Simulation summary

| Compound | Symmetry | Case | Functional | Remark | Result |
|---|---|---|---|---|---|
| YAsO | Imm2 | - | SG4 | - | density of states N(E) averaged over approximately EF ± 0.2 eV 0.189 states/eV per atom |
| CdSnS2(11-20) slab | P6_3mc, #186 | 4.0 Å slab | HISS | - | conduction band minimum below the vacuum level 2.9 eV |
| Cd3SSeTe | Cc, #9 | point defect Bi_Te, sublattice concentration 1/6 | DFT-PBEsol | doubtful | total magnetic moment per cell 0.280 μ_B; largest single-site spin moment (m_max) 0.070 μ_B |
| Mg2Cd4S5Se | Cm, #8 | - | DFT (LDA) | - | theoretical largest gap near EF 1.304 eV; theoretical HOMO-LUMO gap 1.304 eV |
| Ag3AsS4 | I-42m | (100) surface, 5.6 Å film | optPBE-vdW | - | conduction band minimum below the vacuum level 4.5 eV |
| NdAgSn | P6_3mc, #186 | - | DFT-PBEsol | - | density of states N(E) averaged over approximately EF ± 0.2 eV 2.516 states/eV per atom; spin polarization near EF 85.46 %; largest single-site spin moment (m_max) 3.071 μ_B |
| Ba2ThS6(100) slab | P4_2/nmc, #137 | 8.2 Å slab | HISS | doubtful: it includes the strain energy of another functional's geometry | surface energy σ 0.5 J m⁻² |
| delafossite silver aluminate | R-3m, #166 | point defect B_Al, sublattice concentration 1/7 | DFT-r2SCAN | - | c lattice constant 18.35 Å; change in average atomic volume -0.537 % |
| Cu2PdSn | Pmn2_1, #31 | - | DFT-HSE06 | - | density of states N(E) averaged over approximately EF ± 0.4 eV 0.277 states/eV per atom |
| Fe5Co | P4/mmm | neutral Fe-on-Co antisite, 24-atom cell | DFT-r2SCAN | - | density of states N(E) averaged over approximately EF ± 0.4 eV 0.569 states/eV per atom; spin polarization near EF -33.17 %; total magnetic moment per cell 59.54 μ_B; largest single-site spin moment (m_max) 2.794 μ_B |
| Pd3Cu | - | (0001) slab, roughly 9 Å in thickness, outermost Cu sites occupied by Zn | DFT-r2SCAN | - | WF 5.0 eV |
| MgZn3STe3 | Amm2 | - | PBEsol+D3 | - | E_form -0.4 eV atom⁻¹ |
| TaRh2(001) slab | I4_1/amd, #141 | 6.0 Å slab | DFT-HSE06 | - | density of states N(E) averaged over approximately EF ± 0.2 eV 0.299 states/eV per atom |
| Ca2N2I | C2/c | (010) surface, 6.1 Å film | DFT (LDA) | - | WF 2.5 eV |
| beta-H2CoO2 | - | - | r2SCAN+rVV10 | - | total magnetic moment per atom 0.6 μ_B/atom |
| Mo8Ru | I4/mmm, #139 | - | DFT-PBEsol | - | stiffness matrix element C33 469.1 GPa; stiffness matrix element C44 106.6 GPa; Poisson's ratio (Hill) 0.318; polycrystalline P-wave velocity 6.439 km s⁻¹; polycrystalline transverse sound velocity 3.325 km s⁻¹; elastic Debye temperature θD 447.8 K |
| Li2H6S3O | Cm, #8 | - | SG4 | - | electron effective mass m* 0.58 m0 |
| VPt4(101) slab | I4/m, #87 | 9.8 Å slab | DFT-HSE06 | - | WF 5.0 eV |
| MgSc3Ru2(110) slab | P4/mmm, #123 | 9.1 Å slab | DFT (LDA) | - | WF 4.1 eV |
| Hg3Zn5S8 | Pm, #6 | point defect V_S^{×} (site 2 of 8), 32-atom supercell | DD-RSH-CAM | - | theoretical largest gap near EF 2.440 eV; theoretical HOMO-LUMO gap 2.440 eV |
| Sc5Ru4Ga | P4/mmm, #123 | - | DFT-PBEsol | - | E_form -0.6 eV atom⁻¹ |
| Zr2TiS3Se3 | Cm, #8 | - | rVV10 | - | lowest optical phonon frequency at Γ (imaginary shown as negative) -84.58 cm^-1 |
| Cr4VTe8 | P-3m1, #164 | - | DFT-PBEsol | - | density of states N(E) averaged over approximately EF ± 0.4 eV 0.589 states/eV per atom; spin polarization near EF 65.99 %; largest single-site spin moment (m_max) 2.958 μ_B |
| Cs2Sb2Al2O7 | P-3m1 | Rb substituting for Cs, 1 in 6 | DFT-HSE06 | doubtful: it includes the strain energy of another functional's geometry | energy of substitution 0.0 eV |
| LaNiCuSi2(100) slab | I-4m2, #119 | 4.1 Å slab | DFT-r2SCAN | - | average nearest-neighbor distance ⟨dNN⟩ 2.393 Å; slab thickness d between the centres of the outermost atoms 2.506 Å; minimum interatomic distance 2.245 Å |
| LaAuGe | P-6m2 | (11-20) surface, 11.0 Å film | DFT-HSE06 | - | theoretical band gap 0.0 eV |
| rock-salt SrO | Fm-3m | As substituting for O, 1 in 16 | DFT-PBEsol | doubtful | total magnetic moment per cell 0.998 μ_B |
| YAg2Si2 | I4/mmm, #139 | - | MS-PBEl | - | density of states N(E) averaged over approximately EF ± 0.4 eV 0.224 states/eV per atom |
| disilicon carbide | Cm, #8 | - | DFT-HSE06 | - | density of states N(E) averaged over approximately EF ± 0.4 eV 0.087 states/eV per atom |
| Zn6SSe2Te3 | Cm, #8 | - | HISS | - | theoretical largest gap near EF 1.771 eV; theoretical HOMO-LUMO gap 1.771 eV |
| Ca4Al2N(110) slab | I4_1/amd, #141 | 5.1 Å slab | DFT-r2SCAN | - | average nearest-neighbor distance ⟨dNN⟩ 2.374 Å; slab thickness d between the centres of the outermost atoms 4.541 Å; minimum interatomic distance 2.121 Å |
| IrPdSi2(010) slab | P2_1/m, #11 | 7.0 Å slab | DFT-r2SCAN | - | surface energy σ 1.9 J m⁻² |